Calculated properties

With r2SCAN+rVV10, we obtain for NaScTi2Se2S4 (#12) a shear modulus of 22 GPa and an elastic modulus (E) of 55 GPa.

With r²SCAN, we obtain for TaNb2SnC2 (P63/mmc) a mean atomic volume of 14.1 Å^3/atom.

With r²SCAN, we obtain for Fe5GeB2 (#140) a largest atomic magnetic moment of 2.63 μB, a volume magnetization μ0M of 1.65 T, a magnitude of the spin polarization at the Fermi level of 44 % and an energetic preference for ferromagnetism over the lowest-lying alternative ordering of 23 meV per magnetic atom.

Calculations on the Mg2Ta2Mo3N8(011) surface (#63) with r²SCAN yield a γ_surf of 2.56 J/m².

With r2SCAN+U+rVV10, we obtain for NaCuO2 (#12) a theoretical lowest direct bandgap of 1.39 eV.

Calculations on SrNb2Se4 (Pbcm) with HSE yield a theoretical band gap of 1.08 eV.

Calculations on the Sb4Te(0001) surface (#164) with r2SCAN+D4 yield a γ_surf of 0.18 J/m².

Calculations on CuNb4S8 (#216) with GGA-PBEsol yield a ρ of 4.84 g/cm^3, a formation energy with respect to competing phases of 92 meV per atom and a Fermi-level density of states of 0.62 per eV per atom.

Calculations on Bi2O2SeCl (#129) with r2SCAN+rVV10 yield a shear modulus of 26 GPa and an elastic modulus (E) of 69 GPa.

With r²SCAN, we obtain for Zr3Pt2N2 (#166) a mean atomic volume of 14.8 Å^3/atom.

Calculations on ThPt63 (Fm-3m) with r²SCAN yield a shear modulus of 56 GPa and an elastic modulus (E) of 157 GPa.

With HSEsol, we obtain for Li2CdGeO4 (I-42m) a theoretical band gap of 3.95 eV.

Calculations on Cs2Ca2BiSb (#11) with r2SCAN+rVV10 yield a shear modulus of 14 GPa and an elastic modulus (E) of 36 GPa.

With RPBE, we obtain for the CrB-type ScSi(010) surface (slab: large) a RPBE Ead(OH) of -1.42 eV.

With r²SCAN, we obtain for TiB3O6 (Pnma) a magnetic moment of 0.00 μ_B/atom.

Calculations on the Sr3AlN3(100) surface (#14) with the study of adsorption in HSE06 (starting from r2SCAN+rVV10's structures) yield a ΔE_O* (HSE06) of 0.32 eV, a ΔE_S* (HSE06) of -2.31 eV and a HSE06 adsorption energy of O relative to that of S of 2.63 eV.

With r²SCAN, we obtain for YZrAs2 (#194) a magnetic moment of 0.00 μ_B/atom.

With DD-r2SCANH with spin-orbit coupling, we obtain for SrZn2P2 (#164) a DD-r²SCANH Eg(min. direct) − Eg(fundamental) of 0.09 eV.

With PET-MAD, on structures that it relaxed and DFT didn't, we obtain for the Rh6InAl4Sn(001) surface (#47) (remark: on (001), nearest to Rh) an Ea(H2(g) dissociative adsorption, MLIP//MLIP) of 1.09 eV and a transition-state energy for H2 dissociation (MLIP energies and geometries) of 1.09 eV.

Calculations on RaThSbS (#129) with r2SCAN+rVV10 yield a shear modulus of 30 GPa and an elastic modulus (E) of 77 GPa.

With r²SCAN, we obtain for the neutral Cu vacancy (V(Cu)) in rhombohedral LaCuO3 a vacancy-induced Δμ_tot of 0.47 μB.

With r2SCAN+rVV10, we obtain for PdNb7S16 (#51) a theoretical band gap of 0.00 eV.

Calculations on Ge2As2Te5 (#164) with rev-vdW-DF2 yield a ρ of 6.25 g/cm^3 and a formation energy with respect to competing phases of 7 meV per atom. Experiment gives Ge2As2Te5 (P-3m1) a density of 6.3 g/cm³ (trigonal, X-ray density).

With HSE, we obtain for Ba3Ti2O7 (#139) a theoretical lowest direct bandgap of 3.42 eV and a theoretical electronic band gap Eg with SOC included of 3.36 eV.